Calculated properties

K3HCl2 (space group P-3m1); GAM; Θ_D (elastic) 242.3 K
Sr2Zn2Sb2O (space group P63/mmc); PBEsol; Θ_D (elastic) 278.3 K
O4PbPt (space group P2/m); PBEsol; Θ_D (elastic) 345.6 K
AlHg4InSi2Sr2 (space group C2); PBEsol; Θ_D (elastic) 199.9 K
LaZnGa (space group Imm2); PET-MAD-S 1.6 (machine-learned potential); Θ_D (elastic) 222.3 K
CuAu-ordered CuInS2 (space group P-4m2); LDA; Θ_D (elastic) 291.9 K [expt.: CuInS2 (roquesite, I-42d): Debye temperature 273 K (extrapolated to 0 K)]
CsNa2RbSe2 (space group P4mm); PBEsol; Θ_D (elastic) 174.0 K
BeZnSi2Sb4 (space group I-4); r2SCAN; Θ_D (elastic) 315.4 K